LAK on r2SCAN geometries run on 4H-SiC (P63mc) with Be on 1.56% of the Si sites (7.6×10²⁰ cm⁻³), periodic array of neutral dopants, site beside 4 C (hexagonal), at the undoped r2SCAN lattice, site symmetry 3m, no spin-orbit coupling (remark: not checked against measurements; another form is close in energy, and other methods may prefer it; its carriers are neither clearly free nor bound; the valence band edge is ill-defined) finished: theoretical mean energy of the minority-spin impurity band in the gap (above the valence band edge) = 0.26 eV, theoretical bottom of the minority-spin impurity band in the gap (above the valence band edge) = 0.18 eV, theoretical top of the minority-spin impurity band in the gap (above the valence band edge) = 0.36 eV, filling of the minority-spin impurity band in the gap = 0.0 %, share on Be of the minority-spin impurity band in the gap = 7 %, share on Be's neighbors of the minority-spin impurity band in the gap = 35 %
r2SCAN meta-GGA run on α-phase Ga₂O₃ (R-3c) where Ce occupies 1.56% of the Ga sites, dopant density 6.5 × 10²⁰ cm⁻³, neutral dopants arranged periodically, fixed undoped r2SCAN cell, without spin-orbit interaction (remark: not checked against measurements; dopant states pin the Fermi level, so the carrier count is an estimate) finished: theoretical mean energy of the minority-spin impurity band in the gap (above the valence band edge) = 0.12 eV, theoretical bottom of the minority-spin impurity band in the gap (above the valence band edge) = 0.09 eV, theoretical top of the minority-spin impurity band in the gap (above the valence band edge) = 0.14 eV, filling of the minority-spin impurity band in the gap = 100 %, share on Ce of the minority-spin impurity band in the gap = 7 %, share on Ce's neighbors of the minority-spin impurity band in the gap = 44 %
LAK on r2SCAN geometries run on heavily Zn-doped Si₃Ge (P-4m2) with 2.08% substitution on the Si sublattice (7.5×10²⁰ cm⁻³), ordered alloy host, neutral dopants in a periodic supercell, site with 2 Si and 2 Ge neighbors, lattice fixed at undoped r2SCAN values, C2v site, without spin-orbit coupling (remark: not checked against measurements; another form is close in energy, and other methods may prefer it; its carriers are neither clearly free nor bound; the valence band edge is ill-defined) finished: theoretical mean energy of the minority-spin impurity band in the gap (above the valence band edge) = 0.17 eV, theoretical bottom of the minority-spin impurity band in the gap (above the valence band edge) = 0.03 eV, theoretical top of the minority-spin impurity band in the gap (above the valence band edge) = 0.42 eV, filling of the minority-spin impurity band in the gap = 2 %, share on Zn of the minority-spin impurity band in the gap = 13 %, share on Zn's neighbors of the minority-spin impurity band in the gap = 32 %
LAK on r2SCAN geometries run on InAlP₂:Ge (P-4m2, 12.5% of Al sites, [Ge] = 1.4×10²¹ cm⁻³), neutral dopants arranged periodically in an ordered alloy, fixed undoped r2SCAN cell, without spin-orbit interaction (remark: not checked against measurements) finished: theoretical mean energy of the minority-spin impurity band in the gap (above the valence band edge) = 2.24 eV, theoretical bottom of the minority-spin impurity band in the gap (above the valence band edge) = 1.92 eV, theoretical top of the minority-spin impurity band in the gap (above the valence band edge) = 2.36 eV, filling of the minority-spin impurity band in the gap = 1 %, share on Ge of the minority-spin impurity band in the gap = 28 %, share on Ge's neighbors of the minority-spin impurity band in the gap = 41 %
HSE06 on r2SCAN geometries run on heavily carbon-doped GaP (F-43m, 1.5×10²¹ dopant atoms/cm³ on 6.25% of the gallium sites), neutral dopants arranged periodically, fixed undoped r2SCAN cell, without spin-orbit interaction (remark: not checked against measurements) finished: theoretical mean energy of the minority-spin impurity band in the gap (above the valence band edge) = 1.98 eV, theoretical bottom of the minority-spin impurity band in the gap (above the valence band edge) = 1.40 eV, theoretical top of the minority-spin impurity band in the gap (above the valence band edge) = 2.13 eV, filling of the minority-spin impurity band in the gap = 25 %, share on C of the minority-spin impurity band in the gap = 16 %, share on C's neighbors of the minority-spin impurity band in the gap = 29 %
r2SCAN meta-GGA run on heavily C-doped GaAlAs₂ (P-4m2) with 6.25% substitution on the Ga sublattice (6.8×10²⁰ cm⁻³), neutral dopants arranged periodically in an ordered alloy, fixed undoped r2SCAN cell, without spin-orbit interaction (remark: not checked against measurements) finished: theoretical mean energy of the minority-spin impurity band in the gap (above the valence band edge) = 1.17 eV, theoretical bottom of the minority-spin impurity band in the gap (above the valence band edge) = 0.62 eV, theoretical top of the minority-spin impurity band in the gap (above the valence band edge) = 1.33 eV, filling of the minority-spin impurity band in the gap = 27 %, share on C of the minority-spin impurity band in the gap = 20 %, share on C's neighbors of the minority-spin impurity band in the gap = 33 %